Computed values

According to PET-OMat-S (machine-learned potential), trigonal ordered Mo₀.₅W₁.₅Ta [P3̄m1] has a lowest optical-branch frequency at the BZ center (negative for an imaginary mode) of 137.4 cm⁻¹.
According to DFT (r2SCAN), tetragonal In₃P₂N [I4̄m2] has an average lattice thermal conductivity at 300 K of 28.16 W/(m K), a κ_ph(300 K) perpendicular to the c axis of 30.43 W/(m K) and an orientation-averaged phonon thermal conductivity at 300 K for isotopically pure material of 28.25 W/(m K).
According to evGW0@PBEsol, zinc-blende ZnSe [F-43m] (-1.5% uniaxial strain along [001]) has a calculated lowest direct bandgap of 2.490 eV. When unstrained ZnSe (cubic, F-43m) is measured, the band gap is 2.8 eV.
At the DFT (r2SCAN) level, ScIn2N3 [P-3m1] (remark: without LO-TO splitting) shows a maximum zone-center phonon frequency (no LO-TO splitting) of 603 cm⁻¹.
At the TASK level, MgHgS2 [P-4m2] shows a hole effective mass (harmonic mean over directions) of 0.548 m₀.
At the hybrid DFT (HSE06) level, tetragonal CsCuSi₂ [P4₂/mmc] shows a volumetric mass density of 2.084 g/cm³, an average distance from each atom to its closest neighbor of 2.626 Å, a unit-cell edge length a of 6.499 Å, a lattice parameter c of 9.529 Å and an average distance from the Si site to its first coordination shell of 2.064 Å.
At the DFT (r2SCAN) level, MgZn3STe2Se [Pmm2] shows a ΔE_f of -0.82 eV atom⁻¹.
At the PET-MAD-S 1.6 (machine-learned potential) level, orthorhombic Rb₄Al₃GaSi₂Ge₂ [Imm2] shows a Hill shear modulus of 24.24 GPa, a modulus of elasticity (Hill average) of 58.65 GPa, a frequency of the highest optical mode at Γ in the computed cell of 433.9 cm⁻¹, a mixing energy relative to Rb₂Ga₂SiGe and Rb₂Al₂SiGe in the P6̄m2 structure of 2.549 meV/atom, a VRH Poisson's ratio of 0.210 and an aggregate compressional wave velocity V_P of 4.555 km s⁻¹.
According to AM05, half-Heusler ZrPdGe [F-43m] (remark: doubtful) has an ε_∞ (isotropic average) of 19.09 and a long-wavelength refractive index n_∞ averaged over polarisation directions of 4.370.
At the SCAN level, orthorhombic Mo₂AlRh [Cmmm] (remark: doubtful) shows a near-Fermi-level density of states (DOS, window half-width ≈ 0.2 eV) of 0.630 states/eV per atom and a Fermi-surface average of v_F of 4.803 10⁵ m/s.
At the PET-OMAD-S+D3(BJ) (machine-learned potential) level, tetragonal ordered AlP₀.₈As₀.₂ [I4̄m2] shows a ΔE_f of -0.48 eV atom⁻¹.
At the DFT (r2SCAN) level, Ba2Pd2SiGe5 [Amm2] shows a near-Fermi-level density of states (DOS, window half-width ≈ 0.2 eV) of 0.354 states/eV per atom.